## gas-phase dissociation Ga(iPr)2 → Ga(iPr) + iPr
ωB97M-V//ωB97X-D3(BJ) results
remark: not checked against measurements
dissociation energy at 0 K: 1.03 eV

## β-Si3N4 (space group P63/m), Au incorporated on the Si sublattice (AuSi), charge -1, atom: Au with 4 N at 1.97 to 2.22 Å, part of the defect
PBEsol ΔSCF on r2SCAN geometries results
remark: such values missed their lab check, which had only other elements; the ground state's spin is unsure; the frozen core may make Au's shifts too large; less sure, as charge may have moved towards the hole
Au 4f XPS chemical shift vs. Au on the Si site (q = -3): 2.37 eV

## initially bare Si0.5Ge0.5(100), with buckled dimers (p(2×2)), after adsorbing 13.1 Br per nm², 1.23 nm² cell
r2SCAN+rVV10 results
remark: a rebuilt layer, which a real surface needn't reach; one random arrangement of the alloy
mean net Bader charge before modification, lifted surface Si atoms bonded to 1 added Br atoms: -0.15 e
average Bader charge after modification on lifted surface Si bonded to 1 added Br: 0.88 e
mean length of the intact back bonds to Ge, Si before the modification (lifted surface Si bonded to 1 Br of the added atoms): 2.393 Å
mean length of the intact back bonds to Ge, Si after the modification (lifted surface Si bonded to 1 Br of the added atoms): 2.433 Å

## reaction cyclo[CCCHCHCHCH]* → CCHCHCHCHC* on Si-terminated C54-TiSi2(111)
optB88-vdW//rev-vdW-DF2 results
remark: the same calculation in rev-vdW-DF2 missed its lab check; the surface itself rearranges; a much lower path may exist
activation barrier relative to the adsorbed reactant: 2.16 eV

## gaseous Sb(SH), name: (sulfanyl)antimony
ωB97M-V//ωB97X-D3(BJ) results
remark: not checked against measurements
first vertical ionization energy: 7.92 eV
adiabatic ionization energy: 7.86 eV
vertical EA: 1.39 eV
adiabatic electron affinity: 1.45 eV
negative-ion vertical detachment energy: 1.47 eV

## ZrAl3-type Pd3In (space group I4/mmm)
r2SCAN + Boltzmann transport with electron-phonon scattering results
remark: this method missed its lab check on Hall coefficients for a constant mean free path
ordinary Hall effect (OHE) coefficient in a weak a-axis magnetic field at 295 K (negative for electrons): 8.60 ×10⁻¹⁰ m³/C
low-field ordinary Hall coefficient RH at 295 K for B ∥ c: 0.747 ×10⁻¹⁰ m³/C
ordinary Hall coefficient R0 in the weak-field limit at 295 K, averaged over directions (negative for electron-like carriers): 5.99 ×10⁻¹⁰ m³/C
phonon-limited μH at 295 K (from directional averages): 69 cm² V⁻¹ s⁻¹

## Si(111) with one H bonded to every outermost Si atom, etch step (*Si)SiH(OH)2 + H2O(g) → *SiH + SiH(OH)3(g) (H2O breaking the last Si-Si back bond), 1.15 nm² cell
ωB97M-V//r2SCAN+rVV10 results
remark: r2SCAN+rVV10 missed its lab check on barriers
Ea from the adsorbed state: 1.33 eV
transition-state energy relative to the separated reactants: 0.94 eV
barrier for the reverse step, starting from the adsorbed products: 2.09 eV

## GaAl7N8 (space group Cm), interstitial Cr atom (Cr(i)), an ordered alloy, in the growth that favours it most, with chemical potentials relative to the elements of -0.46 eV for Cr
r2SCAN with HSE06 band edges results
remark: a lower state may be missing; not checked against measurements
E_form at the VBM (q = +1): 4.22 eV
E_form at the VBM (q = 0): 8.36 eV

## short-circuited Ru(0001)/ZrO2(111)/Ru(0001) capacitor with a polar Pca2_1 film, 4 cation planes thick, hcp Ru strained to fit the film, abrupt single-domain model, polarization counted from cubic fluorite
r2SCAN+rVV10 results
remark: not checked against measurements
minimum principal strain of the electrode matched to the film (tensile positive): 0.4 %
algebraically larger principal strain of the electrode made commensurate with the film (compression negative): 3.1 %

## non-crystalline In-Zn oxide of metal composition In:Zn = 1:1, O atom (neighbours Zn at 1.97 Å (which has 3 O), In at 2.12 Å (5 O), In at 2.23 Å (5 O), In at 2.27 Å (6 O); 2.7 Å from the defect) at an O vacancy (charge +2; the missing O was bonded to 2 In and 2 Zn; nearest metals Zn at 2.3 Å, In at 2.5 Å, In at 2.7 Å, Zn at 3.1 Å and Zn at 3.2 Å)
LAK on r2SCAN geometries results
remark: such values missed their lab check; a learned potential made the glass
C_Q (e²qQ/h) of ¹⁷O: -1.92 MHz
EFG asymmetry parameter η: 0.58

## substitutional Al on the W site in amorphous W50Si20N30, mean over sites
RPBE on r2SCAN geometries results
remark: not checked against measurements; a learned potential made the glass; other atoms move most in some hops; sites were chosen for an easy hop of the host's atom
migration barrier into a neighboring W vacancy: 0.71 eV

## intermediate in the aqueous cleavage of the Si-C bond of Si(OH)3-C2H5 (a cluster model of a low-k film, as made or after a plasma) by HF, 3 further explicit waters, etchant at 1 mol/L, associative path; at this point: adduct
ωB97M-V/SMD//B3LYP-D4 results
Wiberg index of the scissile Si–C bond to the leaving group: 0.74
charge of the central Si in Knizia's intrinsic atomic orbital scheme: 1.82 e
IAO charge on the leaving C: -0.73 e
Si-F Wiberg bond order (new bond): 0.44

## TaN(10-11) surface reaction H2O* → OH* + H* (ε phase, N-terminated slab)
rev-vdW-DF2 results
oxygen-hydrogen distance in the activated complex (bond being broken): 1.17 Å
absolute value of the transition-state imaginary frequency, frozen slab: 925 cm^-1
net Bader charge of the adsorbate at the transition state: -0.08 e
change in forward activation energy on including zero-point energy: -0.13 eV

## gas-phase reaction VOCl3 + NH3 → VOCl2(NH2) + HCl
transition-state theory on CCSD(T)//PBE0-D3(BJ) results
remark: not checked against measurements; the barrier from the reactants' complex may be much higher
log10 of the pseudo-first-order rate constant in s⁻¹ at 100 Pa of co-reactant and 200 °C: -5.8
log10 of the pseudo-first-order rate constant in s⁻¹ at 100 Pa of co-reactant and 300 °C: -4.3
log10 of the pseudo-first-order rate constant in s⁻¹ at 100 Pa of co-reactant and 400 °C: -3.2

## low-density non-crystalline InGaZnO4 (mass density 4.75 g/cm³), Zn atom (bonded to 4 O at 1.82 to 2.04 Å), defect-free, quenched sample 5
r2SCAN results
remark: such values missed their lab check; a learned potential made the glass
⁶⁷Zn NMR quadrupolar coupling parameter C_Q: -29.3 MHz
EFG asymmetry parameter η: 0.18

## gas-phase reaction TaBr5 + NH3 → TaBr4(NH2) + HBr
r2SCAN-D4//PBE0-D3(BJ) results
remark: not checked against measurements
ΔH_rxn at 298 K: 19.4 kJ mol⁻¹